formula; space group; case; functional; remark; result
Rb₃CrO₈; I4̄2m; Mo_{Cr} defect, 1 in 4; r2SCAN+rVV10; -; "total spin magnetic moment of the cell 4 μ_B; max. atomic spin moment ms 1.112 μ_B"
defect antifluorite Li₆CoO₄; -; Mn_{Li} defect (site 2 of 2), 8.33% Mn; LDA+U; -; "total spin magnetic moment of the cell 10 μ_B; max. atomic spin moment ms 3.960 μ_B"
AgCuCdSiSe₄; I4̄; Bi_{Cd} defect, 1 in 4; LDA; doubtful; "total spin magnetic moment of the cell 0.148 μ_B; max. atomic spin moment ms 0.033 μ_B"
TiSn2S6; -; V substituting for Sn in a sheet, 25% V; r²SCAN; -; "total spin magnetic moment of the cell 1 μ_B; max. atomic spin moment ms 1.044 μ_B"
C; R-3m; P substituting for C (site 1 of 2), 1 in 64; r2SCAN+rVV10; -; "total spin magnetic moment of the cell 1 μ_B; max. atomic spin moment ms 0.068 μ_B"
Fe₆PdNi₅; Cmmm; neutral V_{Fe} defect (next to 4 Fe, 6 Ni and 2 Pd), 36-atom cell; GAM; doubtful; total spin magnetic moment of the cell 60.51 μ_B
Ba₃MoO₆; C2/m; Lu_{Ba} defect (6-fold site), 1 in 12; r2SCAN+rVV10; -; "total spin magnetic moment of the cell 1 μ_B; max. atomic spin moment ms 0.290 μ_B"
keatite (SiO₂); -; neutral V_{Si} defect (site 2 of 2), 36-atom cell; vdW-DF-C09; -; "total spin magnetic moment of the cell 4 μ_B; max. atomic spin moment ms 0.852 μ_B"
Ba₂AuInO₄; P4/mmm; neutral V_{Au} defect, 32-atom cell; vdW-DF-cx; doubtful: the moment doesn't fit the electron count, so bands are partly filled on this k-mesh; "total spin magnetic moment of the cell 0.788 μ_B; max. atomic spin moment ms 0.162 μ_B"
orthorhombic perovskite SrZrO₃; Pnma; P_{O} defect (site 2 of 2), 8.33% P; r2SCAN+D3(BJ)-ATM; -; "total spin magnetic moment of the cell 1 μ_B; max. atomic spin moment ms 0.529 μ_B"
Al₆BAs₇; R3m; neutral V_{B} defect, 56-atom cell; r2SCAN+D4; -; "total spin magnetic moment of the cell 1 μ_B; max. atomic spin moment ms 0.101 μ_B"
perovskite KVF₃; Pm3̄m; neutral Vac_{V} defect, 40-atom cell; vdW-DF-cx; not the ground state; "total spin magnetic moment of the cell 19 μ_B; max. atomic spin moment ms 2.564 μ_B"
ScIn₅N₆; P3m1; neutral V_{In} defect (site 4 of 5), 36-atom cell; WC; -; "total spin magnetic moment of the cell 3 μ_B; max. atomic spin moment ms 0.779 μ_B"
2H-MoS₂; -; Co_{Mo} defect, 1 in 8; rVV10; doubtful: the moment doesn't fit the electron count, so bands are partly filled on this k-mesh; "total spin magnetic moment of the cell 2.16 μ_B; max. atomic spin moment ms 1.365 μ_B"
AlB₅N₆; P3m1; Si_{B} defect (site 3 of 5), 5% Si; r²SCAN; -; "total spin magnetic moment of the cell 1 μ_B; max. atomic spin moment ms 0.099 μ_B"
Sn₃GeSi₂; I4̄m2; neutral V_{Sn} defect (next to 4 Si), 30-atom cell; SCAN+rVV10; doubtful; "total spin magnetic moment of the cell 0.273 μ_B; max. atomic spin moment ms 0.113 μ_B"
Te₄O₉; R3̄; Br_{Te} defect (6-fold site), 1 in 8; LDA; doubtful: the moment doesn't fit the electron count, so bands are partly filled on this k-mesh; "total spin magnetic moment of the cell 0.706 μ_B; max. atomic spin moment ms 0.094 μ_B"
ramsdellite-type TiO₂; -; Ca_{Ti} defect, 12.5% Ca; r²SCAN; -; "total spin magnetic moment of the cell 2 μ_B; max. atomic spin moment ms 0.759 μ_B"
GeSH2; Cm; neutral S-on-Ge antisite, 36-atom cell; EV93; -; "total spin magnetic moment of the cell 1.999 μ_B; max. atomic spin moment ms 0.517 μ_B"
ordered GaSe₀.₃₇₅S₀.₆₂₅; P1; Cl_{Se} defect (site 1 of 3), 1 in 6; LDA; doubtful: the moment doesn't fit the electron count, so bands are partly filled on this k-mesh; "total spin magnetic moment of the cell 0.703 μ_B; max. atomic spin moment ms 0.182 μ_B"
L12 NbRu₃; -; Mn_{Nb} defect, 1 in 8; LDA; doubtful; total spin magnetic moment of the cell 0.201 μ_B
AgAlSe₂O₈; C2/m; Ta_{Se} defect, 1 in 8; PBEsol; -; "total spin magnetic moment of the cell 1 μ_B; max. atomic spin moment ms 0.259 μ_B"
reidite (ZrSiO₄); I4₁/a; Sb_{Si} defect, 1 in 8; BLYP; -; "total spin magnetic moment of the cell 0.999 μ_B; max. atomic spin moment ms 0.261 μ_B"
MgCdZnSe₃; P3m1; As_{Se} defect (next to 1 Cd and 3 Mg), 1 in 12; PBEsol+SOC; doubtful: the moment doesn't fit the electron count, so bands are partly filled on this k-mesh; "total spin magnetic moment of the cell 0.754 μ_B; max. atomic spin moment ms 0.208 μ_B; highest atom-resolved orbital moment mL in absolute value 0.011 μ_B"